We ran HSE on a Si dangling bond (backed by two Si and one O) with added OH near the interface of HfO2/SiO2 on Si(001) (0.5 Å into the Si from interface 4, the lower (001) face of Si against SiO2) (remark: one site in one model; the site was built around H, so may be tight; a lower structure may be missing; not checked against measurements) and found that its ΔE of passivation with O2 and H2 molecular references at EF = E_midgap(Si), negative = exothermic is -4.78 eV and its H2O passivation energy E_pass with 1/2 H2 evolved (EF = Ev + Eg/2 of Si, exothermic if negative) is -2.17 eV.
We ran rev-vdW-DF2//r²SCAN+rVV10 on the reaction Li* + PEt3(g) → Li(PEt3)* at a top Li atom (originally bonded to 5 F) on LiF(100) (1.18 nm² cell) (remark: not checked against measurements) and found that its ΔE of ligand uptake is -0.46 eV.
We ran RPBE//rev-vdW-DF2 on SiH2Cl2 adsorbate on the Si-terminated (011) surface of PtSi (axis setting b < a < c) precovered with 17.7 Pt atoms per nm² (A = 1.58 nm²) (remark: the same calculation in rev-vdW-DF2 missed its lab check on clean surfaces; an adsorbed state may be short-lived; it may split as it lands; it binds differently on the clean surface) and found that its change in adsorption energy relative to the clean surface (positive = weaker binding) is 0.07 eV.
When K diffusion by exchange with a vacancy in Nb (Im-3m) (Nb-site substitutional–vacancy pair, vacancy also on the Nb site) is calculated with optB86b-vdW on r²SCAN geometries (remark: not checked against measurements), the Em (3D) is 1.38 eV, the energy of the highest solute–vacancy exchange transition state above the lowest-energy solute–vacancy pair is 1.38 eV and the solute–vacancy binding energy (positive = attractive) is 1.48 eV.
We ran PBE0-D3(BJ)/SMD//B3LYP-D4 with 12 explicit outer waters on the aqueous-phase process [Ca(C6H5O2)(H2O)5]⁺ + H2O → [Ca(C6H4O2)(H2O)6] + H⁺ (ligand, in any protonation state: catecholate) (remark: the same calculation in ωB97M-V/SMD missed its lab check; the method's mean absolute error on like measurements is 2.2 log units) and found that its acid dissociation constant (pKa) at 25 °C is 8.7.
We ran r²SCAN with semicore states on an O atom (bonded to 2 In and 1 Ga at 1.87 to 2.15 Å) in In-Ga-O in the amorphous phase (In:Ga at. ratio 1:2) (quenched sample no. 8, free of defects) (remark: such values missed their lab check; a learned potential made the glass) and found that its NQCC C_Q for ¹⁷O is 5.01 MHz.
When an As vacancy near the interface of pseudomorphic Al0.25Ga0.75As on GaAs(001) (6.4 Å into the GaAs from interface 1, at a site bonded to 4 Ga) is calculated with HSE (remark: one site in one model; a metastable level; the defect moves or rebonds away from this site; not converged with the cell's size; this method missed its lab check), the Franck–Condon (vertical) charge transition level, -2 → -3, above the GaAs valence band edge is 0.99 eV, the E(q = -3, geometry of q = -2) − E(q = -3, relaxed geometry) is 0.27 eV, the Franck–Condon (vertical) charge transition level, -3 → -2, above the GaAs valence band edge is 0.57 eV, the E(q = -2, geometry of q = -3) − E(q = -2, relaxed geometry) is 0.15 eV and the mass-weighted distortion ΔQ (-2/-3) is 3.5 amu^½ Å.
When thermal ALD of MoSi2 on Si-terminated hexagonal MoSi2(10-11) from MoCl4, then SiH3N(CH3)2 (doses: 10 Pa for 2 s then 100 Pa for 10 s, with 5 s purges) is calculated with a mean-field microkinetic model on rev-vdW-DF2 (worse than guessing on published processes) (remark: this model missed its lab check; some by-products' volatility is assumed; saturation is unsure, as dense layers rebuild the surface; self-limited growth, off the film's composition, with solid C favoured; the amount may depend on the film's assumed reach; not yet steady), the net number of Mo atoms deposited per unit area per cycle at 300 °C is 1.6 atoms/nm² and the net number of Si atoms deposited per unit area per cycle at 300 °C is 0.77 atoms/nm².
We ran r²SCAN on r²SCAN+rVV10 geometries on a surface Cu atom (bonded to 8 Cu, and to O of the adsorbate; 0.1 Å above the adsorbate-free surface's top heavy atom; one of 3 alike) beside intact adsorbed MoO2Cl2 on adsorbate-free Cu (100) facet (at a coverage of 0.99/nm²) (remark: at best metastable, as a reacted form is lower) and found that its Cu Bader charge (ground state) is 0.15 e, its q_Bader(Cu) with the core hole (hole charge included) is 0.63 e and its range of initial-state Cu 2p3/2 core-level shifts among like atoms (max − min) is 0.31 eV.
We ran HSE06 on r²SCAN geometries on InGaZnO4 in the R3m structure with 11.1% P occupancy of the Ga positions (dopant density 1.4×10²¹ cm⁻³) (layered Ga/Zn ordering, periodically repeated neutral impurities of Cs symmetry, r2SCAN lattice of the pure host crystal, spin-orbit coupling not included) (remark: this method missed its lab check; another form is close in energy, and other methods may prefer it) and found that its height of the Fermi level above the valence band top is 4.674 eV, its energy upshift ΔE of the fundamental absorption edge is 1.685 eV, its conduction-electron optical mass m_opt is 0.605 m_e and its unscreened free-carrier plasma energy is 2.49 eV.
When a C atom (in C9H24HfN3; bonded to 3 H and N; C-N 1.45 Å; one of 2 alike) of reacted Hf(NEtMe)4 (split into C9H24HfN3 (on Al and N) and C3H8N (on Al)) on bare AlN(10-10) (coverage 0.59 per nm²) is calculated with r²SCAN+rVV10 (remark: other products may be lower), the shortest C-H bond distance is 1.09 angstrom, the largest bonded C–H distance is 1.10 angstrom and the vertical distance above the highest heavy atom of the adsorbate-free surface is 4.9 angstrom.
When interstitial H near the interface of Al2O3 on cation-terminated In0.5Ga0.5As(001) (4.3 Å into the In0.5Ga0.5As from interface 1, the upper cation-terminated (001) face of In0.5Ga0.5As against Al2O3, bonded to 1 As at charge +1, bonded to 1 Ga at charge -1) is calculated with HISS (remark: one site in one model; a metastable level in HSE06; the same calculation in HSE06 missed its lab check), the trap energy ET − EV for the 0/-1 transition, with respect to the In0.5Ga0.5As valence band is 0.58 eV.
We ran r²SCAN on HSE06 geometries on Ti on Ga's site in zinc-blende GaP (F-43m) (charge 0, spin 1/2, about D2 symmetry, nucleus: Ti with 4 P at 2.42 to 2.43 Å, part of the defect and with the most spin) and found that its integrated spin magnetization in the atom's Voronoi volume is 0.889 electrons.
We ran optB88-vdW//rev-vdW-DF2 on the surface step Si3H8* → SiH3SiH2* + SiH3* on Si-terminated tetragonal WSi2(112) with a preadsorbed CH3 coverage of 4.8 nm⁻² (A = 1.24 nm²) (remark: the same calculation in rev-vdW-DF2 missed its lab check on clean surfaces' barriers; the layer rearranges into a higher form than its reference, and a lower one may exist; the barrier may be too high, as the path starts above the reactants' lowest state; DFT didn't follow the whole path) and found that its activation energy of the reverse reaction from the separately adsorbed products is 1.10 eV.
We ran ωB97M-V/SMD//B3LYP-D4 on the aqueous oxidation of the Si-B bond of SiH2(OH)-BH3⁻ (a cluster model of boron-doped silicon) by H2O2 with NH3 (one-step oxidation mechanism, with 3 additional explicit waters, etchant as a preformed complex at 1 M) (remark: this method missed its lab check) and found that its Gibbs free energy of the reactant complex relative to the separated reactants at 25 °C is 20.6 kJ mol⁻¹, its Gibbs free energy of the transition state (Si–O and B–O formation, Si–B and O–O cleavage) relative to the separated reactants at 25 °C is 111.2 kJ mol⁻¹ and its relative Gibbs energy of the post-reaction complex (25 °C, separated reactants as zero) is -461.6 kJ mol⁻¹.
We ran r²SCAN ΔSCF on an In atom (neighbours O at 2.08, 2.09, 2.17, 2.26, 2.28 and 2.28 Å; nearest metal Zn at 3.01 Å; 2.67 Å from the defect) at interstitial H (charge +1; as a hydroxyl; nearest metals Zn at 2.4 Å, Zn at 2.5 Å, In at 2.6 Å, In at 2.7 Å and In at 2.7 Å) in In-Zn-O in the amorphous phase (In:Zn at. ratio 1:3) (remark: not checked against measurements; a learned potential made the glass; without the cell's charged background, about 0.2 eV higher per unit of positive charge) and found that its core-electron binding energy shift ΔCEBE of In 3d from the In mean in the defect-free film is -0.23 eV.
When an ordered monolayer of the carboxylic acid C13H23F3O2 (R-COOH → RCOO* + ½ H2, R = 12,12,12-trifluorododecyl) on clean TiN(100) surface (molecules packed at 4.48 per nm², 2 to a cell) is calculated with rev-vdW-DF2 (remark: not checked against measurements), the energy of reaction per attached molecule starting from the unfunctionalised substrate and the gas (negative if downhill) is -3.25 eV, the SAM formation energy per area vs the unfunctionalized surface and gas-phase precursor (favorable when negative) is -14.6 eV/nm² and the substrate work function before coating is 3.19 eV.
When Ge on Si's site next to N on Si's site in diamond cubic Si (Fd-3m) (net spin 0 μB at charge +1 and 1 μB at charge 0) is calculated with r²SCAN (remark: this method missed its lab check), the (+/0) donor level above the valence band is 0.04 eV and the (+/0) donor level below the conduction band is 0.73 eV.
We ran G0W0@ωB97X-D3(BJ)//ωB97X-D3(BJ) on gaseous TeBr(NH2) (name: amidobromotellurium) (remark: not checked against measurements) and found that its electron binding energy of occupied level 2, numbered downward from the highest with degenerate levels taken together is 10.3 eV, its electron binding energy of occupied level 3, numbered downward from the highest with degenerate levels taken together is 10.8 eV, its electron binding energy of occupied level 4, numbered downward from the highest with degenerate levels taken together is 11.1 eV, its electron binding energy of occupied level 5, numbered downward from the highest with degenerate levels taken together is 12.2 eV, its electron binding energy of occupied level 6, numbered downward from the highest with degenerate levels taken together is 14.2 eV and its electron binding energy of occupied level 7, numbered downward from the highest with degenerate levels taken together is 17.3 eV.
When C substituting for Ga near the Si3N4/GaN interfaces on both polar faces (in the GaN, 0.5 Å away from interface 1 with Si3N4, gallium face (0001)) is calculated with HISS (remark: one site in one model; includes a wider rearrangement of the stack; the same calculation in HSE06 missed its lab check), the trap energy ET − EV for the +1/-1 transition, with respect to the GaN valence band is 3.27 eV.
We ran HSE06 on r²SCAN geometries on an O atom (bonded to 3 In; 2.53 Å from the defect) at an O vacancy holding two H (charge 0; as two H on metals; the missing O was bonded to 2 In and 2 Ga; nearest metals Ga at 1.8 Å, In at 2.3 Å, Ga at 2.5 Å, In at 2.6 Å and Ga at 3.5 Å) in In-Ga-O in the amorphous phase (In:Ga at. ratio 3:1) (remark: such values missed their lab check; a learned potential made the glass) and found that its NQCC C_Q for ¹⁷O is 5.14 MHz.
We ran r²SCAN+rVV10 on the band of the antisymmetric C-H stretch of CH3 bonded to C (6 modes per cell) at the reacting site after the step Cu(acac)2 → Cu(acac)* + acac* on bare (0001)-oriented Ru (simulation cell of 1.0 nm²) (remark: such values missed their lab check in r2SCAN+rVV10; the product may have lower forms) and found that its intensity-weighted mean harmonic frequency is 3077 cm^-1, its anharmonic frequency (Morse estimate) is 2935 cm^-1 and its harmonic frequency with H replaced by D is 2276 cm^-1.
We ran PBE0-D3(BJ) on r²SCAN+rVV10 geometries on the reaction Na-O + HF → Na-F + H-O of one molecule with one Na-O bond in amorphous Na2Si2O5 (at one 2.2 Å bond picked for a low transition state and for a low product, with the attacked Na bonded to 3 O, and the leaving O to 1 Si and 2 Na at angles of 87° and 145° to the bond) (remark: the same calculation in r2SCAN+rVV10 missed its lab check on reaction energies; a learned potential made the glass; other bonds change too; the search is unsure in glasses with a metal; the molecule falls apart with no barrier) and found that its overall reaction energy from the free gas molecule and guest-free glass to the product (negative if downhill) is -1.95 eV.
We ran GGA-PBEsol on a single Ni adatom on Rh(111) under 1.5% of biaxial compression (remark: not checked against measurements; functionals disagree on its spin) and found that its Ea for hopping along the fast-diffusion direction is 0.152 eV.